Formula & Space group & System & Functional & Remark & Result \\
\hline
HfZrO4 & Pc & Si on Hf's site next to a vacancy of O, on the O site with 2 Hf + 1 Zr neighbours at a mean 2.11 Å, net spin 0 μB at charge 0 and 1 μB at charge -1, in a metastable form at charge 0 & DD-r²SCAN & such values missed their lab check & relaxation energy (charge 0, from the geometry of charge -1) 1.07 eV; relaxation energy (charge -1, from the geometry of charge 0) 1.12 eV \\
rhombohedral barium titanate & - & interstitial Ag atom (Ag$_{\mathrm{i}}$) & DD-RSH-CAM & a lower state may be missing; less sure for a partly filled d or f shell; this method missed its lab check & transition level above valence band (+3/+2) 1.90 eV; transition level below conduction band (+3/+2) 3.29 eV; transition level above valence band (+2/+1) 2.43 eV; transition level below conduction band (+2/+1) 2.76 eV \\
elementary step AlHI* → AlI* + H* on D0₂₃-type ZrAl$_3$(110) with Al termination & - & - & r²SCAN+rVV10//rev-vdW-DF2 & the same calculation in rev-vdW-DF2 missed its lab check & activation barrier from the adsorbed reactant 0.32 eV \\
cubic ruthenium monosilicide (RuSi) & Pm$\bar{3}$m, no. 221 & chlorine atoms randomly occupying silicon lattice sites, 6.1 defects per 100 lattice sites, i.e. 12% of the Si sublattice, static lattice, directionally averaged & LDA + Kubo-Greenwood on PBEsol geometries & - & residual resistivity 85.2 μΩ cm; residual resistivity per defect concentration 14 μΩ cm per % of sites \\
amorphous In-Ga-Zn oxide (In:Ga:Zn = 1:4:1) & - & O atom (bonded to 2 Ga and 1 Zn at 1.82 to 1.98 Å) (the higher in coupling of 2 such), defect-free, quenched sample 3 & r²SCAN with semicore states & such values missed their lab check; a learned potential made the glass & quadrupole coupling C_Q of ¹⁷O 5.47 MHz \\
cadmium telluride (CdTe) & - & Pb substituting for Cd (Pb$_{\mathrm{Cd}}$) & HSE06 & spin-orbit coupling matters here, and is left out & transition level above valence band (+1/0) 0.51 eV; transition level below conduction band (+1/0) 1.07 eV \\
RuCp2 adsorbed on fluorinated bixbyite In2O3(111), with 10.1 F per nm² & - & molecularly adsorbed at 0.56 per nm² & r²SCAN+rVV10 & the gap nearly closes, so it's sensitive to the cell and method; one of several forms of this termination & shortest nonbonded distance from adsorbate C to surface In 3.03 Å \\
Ru(CO)$_5$* on NH-precovered Ru(0001), 7.5 NH nm⁻² & - & slab cell with a surface area of 1.59 nm² & optB88-vdW//rev-vdW-DF2 & the same calculation in rev-vdW-DF2 missed its lab check on clean surfaces; a ligand is bound by another atom than usual; an adsorbed state may be short-lived; it may split as it lands; the layer has a lower arrangement that the search missed & adsorption energy (negative if bound) -4.18 eV; change in adsorption energy from the clean surface (positive if weaker) 0.14 eV \\
amorphous oxide with a metal composition of In:Ga:Zn = 3:2:1 & - & In atom (bonded to 6 O; 2.67 Å from the defect) at interstitial H (charge +1; as a hydroxyl; nearest metals Ga at 2.4 Å, Zn at 2.4 Å, Zn at 2.6 Å, In at 2.6 Å and In at 2.7 Å) & r2SCAN & such values missed their lab check, which had only other elements; a learned potential made the glass & quadrupole coupling C_Q of ¹¹⁵In 256 MHz; field-gradient asymmetry η 0.33 \\
splitting of CHNH$_2$* into NH$_2$* + CH* on the mixed silicon/titanium-terminated Ti$_5$Si$_3$(0001) surface & - & - & harmonic transition-state theory on r²SCAN+rVV10//rev-vdW-DF2 & the same calculation in rev-vdW-DF2 missed its lab check on barriers; run without spin, with rev-vdW-DF2's change with spin added; the program warned about an electronic state & log10 of the forward rate constant in s⁻¹ (200 °C) 6.7; log10 of the forward rate constant in s⁻¹ (300 °C) 8.0; log10 of the forward rate constant in s⁻¹ (400 °C) 8.9; log10 of the backward rate constant in s⁻¹ (300 °C, per site at unit coverages) -4.1 \\
two-atom system of uncharged Ti and Cs in free space & - & collision: head-on, energy: CM frame, electronic state: lowest found & scalar-relativistic CCSD(T) & not checked against measurements; less sure, as one determinant describes the pair poorly & distance of closest approach (at 1 eV) 2.442 Å \\
α-cristobalite SiO2(101) with 4.9 single silanols per nm² & - & band of the umbrella of CH3 bonded to Si (3 modes per cell) at the reacting site before the step O-SiMe3* + SiH2(NEt2)2 → O-SiH2(NEt2)* + SiMe3(NEt2) (earlier: SiMe3(NMe2) binds at O-H and loses NMe2 as HNMe2), 1.6 nm² cell & r²SCAN+rVV10 & such values missed their lab check in r2SCAN+rVV10 & harmonic wavenumber of the band's lowest mode 1268 cm-1; harmonic wavenumber of the band's highest mode 1279 cm-1 \\
aluminum nitride (AlN) & - & Ca-Ga pair (Ca$_{\mathrm{Al}}$–Ga$_{\mathrm{Al}}$), charge 0, spin 1/2, about C1 symmetry, nucleus: Ga with 4 N at 1.91 to 1.95 Å, part of the defect, 1.95 Å from the atom with the most spin & PBEsol on HSE06 geometries & the isotropic part lacks core polarization & isotropic ⁶⁹Ga hyperfine coupling a -67.3 MHz; axial ⁶⁹Ga hyperfine coupling b (A∥ = a + 2b) 3.32 MHz \\
amorphous oxide with a metal composition of In:Ga:Zn = 3:1:2 & - & Ga atom (with a share of the trapped electrons; neighbours O at 1.90, 1.91 and 1.92 Å; nearest metal In at 2.63 Å; 1.53 Å from the defect) at an O vacancy with one H 2.8 Å away (charge -1; as H on metal; the missing O was bonded to 1 In, 1 Ga and 2 Zn; the metals nearest to the vacant site are Ga at 1.5 Å, In at 1.8 Å, Zn at 2.7 Å, Zn at 2.9 Å and Zn at 3.0 Å) & LAK on r²SCAN geometries & such values missed their lab check; a learned potential made the glass; it may ionize in a larger cell; metals trap two of the electrons, and in HSE06 such forms are almost never as stable as charge +1 & quadrupole coupling C_Q of ⁷¹Ga -24.0 MHz; field-gradient asymmetry η 0.55 \\
amorphous In-Ga oxide (In:Ga = 1:5) & - & Ga atom (bonded to 4 O; 3.94 Å from the defect) at an O vacancy holding two H (charge +2; as one H on metal and a hydroxyl; the missing O was bonded to 3 Ga; nearest metals Ga at 1.9 Å, Ga at 1.9 Å, Ga at 3.1 Å, Ga at 3.8 Å and Ga at 3.9 Å) & LAK on r²SCAN geometries & such values missed their lab check; a learned potential made the glass & quadrupole coupling C_Q of ⁷¹Ga -15.0 MHz \\
reaction AlH(dmap)* → AlH* + dmap* on Al/Cu-terminated θ-CuAl2(101) & - & dmap: 1-dimethylamino-2-propoxide & optB88-vdW//rev-vdW-DF2 & this method puts whole depositions too far uphill & reaction energy (each species adsorbed separately) 0.60 eV \\
Mg/Re(0001) (single adatom) & - & - & transition-state theory on RPBE with r²SCAN+rVV10's prefactor & the same calculation in r2SCAN+rVV10 missed its lab check on barriers; only a scale, as the barrier is under 3 kT & rate per path of hopping in the easiest direction (100 °C) 1.4e+11 s⁻¹; rate per path of hopping in the easiest direction (250 °C) 3.4e+11 s⁻¹; rate per path of hopping in the easiest direction (400 °C) 5.5e+11 s⁻¹ \\
bixbyite scandium oxide & - & Pt$_{\mathrm{i}}$ diffusion, path: the lowest for long-range travel, charge +2 & PBEsol & a rival form or path lies close; not checked against measurements & lowest principal value of the saddle's elastic dipole less the ground state's orientation average (positive if it expands the crystal) -2.2 eV; middle principal value of the saddle's elastic dipole less the ground state's orientation average (positive if it expands the crystal) 8.2 eV; highest principal value of the saddle's elastic dipole less the ground state's orientation average (positive if it expands the crystal) 14.1 eV \\
anatase (titanium dioxide) & - & Fe substituting for Ti (Fe$_{\mathrm{Ti}}$), spin state with total moment 5 μB for defect charge -1 and 4 μB for defect charge -2 & HISS + one-dimensional multiphonon theory with HSE06 coupling & such values missed their lab check badly, and real capture can be far faster & direct multiphonon capture cross-section at 300 K (electron capture at charge -1) 8.5e-15 cm² \\
a free-standing (111) film of 10 cation layers cut from polar orthorhombic (Pca21) HfO2 & - & polar axis c, with 1 × (F⁻ added on the positive face and O replaced by F on the negative face) per 45 Å² cell & r²SCAN+rVV10 & not checked against measurements & surface stress along the cell's 7.11 Å edge (positive if tensile) 4.42 N/m; surface stress perpendicular to the cell's 7.11 Å edge (positive if tensile) 3.39 N/m; magnitude of the shear surface stress along the cell's 7.11 Å edge 0.09 N/m \\
CuAu-I ordered InGaAs2 & P-4m2 & interstitial Br, an ordered alloy, in the lowest form on its migration path & HSE06 & not checked against measurements & relaxation volume (charge -1, Fermi level at the valence band top) 26.5 Å³; relaxation volume (charge -1, Fermi level at the conduction band bottom) 9.9 Å³ \\
initially bare Ge(100), with buckled dimers (p(2×2)), after adsorbing 3.1 F per nm² & - & removal of one surface atom as GeF(g), 1.28 nm² cell & RPBE//r²SCAN+rVV10 & not checked against measurements; an upper bound & removal energy (at the easiest site found, with any ligands taken from the surface) 3.30 eV \\
hexagonal lanthanum oxide & P$\bar{3}$m1, no. 164 & B substituting for La (B$_{\mathrm{La}}$), Δμ$_i$ = 0 for all elements, relative to the elemental phases & HSE06 & a hybrid suits this metal reservoir poorly; not checked against measurements & formation energy with Fermi level in mid gap 3.66 eV; most stable charge with Fermi level in mid gap 0.00 e; formation energy with Fermi level at valence band top (charge +3) 0.30 eV; formation energy with Fermi level at valence band top (charge +2) 1.11 eV; formation energy with Fermi level at valence band top (charge 0) 3.66 eV; formation energy with Fermi level at valence band top (charge -1) 8.38 eV \\
bare monoclinic ZrO2(-111) & - & Cl atom (bonded to 2 Zr of the surface) of the adsorbed product of the step TiCl3* → TiCl2* + Cl* (earlier: TiCl4 dissociates at its bond to Cl), coverage 0.75 per nm² & HSE06 ΔSCF on r²SCAN+rVV10 geometries & not checked against measurements; the product may have lower forms & core-level Cl 2p3/2 binding-energy shift (relative to Cl bonded to Ti in gaseous TiCl4) -2.86 eV \\